First-principles data

M05-2X run on TeS2 (C2), +2.25% shear strain between [001] and [010] finished: calculated VBM–CBM gap = 4.31 eV
PBEsol+DMFT run on intermetallic V₂WMo (No. 225), on the lattice of Ta2WMo finished: calculated VBM–CBM gap = 0.00 eV
WC run on TaPO5 (P4/nmm) finished: calculated VBM–CBM gap = 3.85 eV
r2SCAN0 run on chromium nitride (CrN₂) (No. 194) finished: calculated VBM–CBM gap = 1.36 eV
DD-RSH-CAM run on K₂HgSiSSe₃ (No. 8) finished: calculated VBM–CBM gap = 2.07 eV
DFT (LDA) run on titanium zinc germanide (Ti₂ZnGe₃) (No. 38), -2% biaxial strain in the (100) plane finished: calculated VBM–CBM gap = 0.00 eV
HSEsol run on SnSTe (No. 186) finished: calculated VBM–CBM gap = 0.00 eV
GLLB-SC run on Ag2B2TeS2Se (C2), +1.2% biaxial strain in the (001) plane finished: calculated VBM–CBM gap = 1.98 eV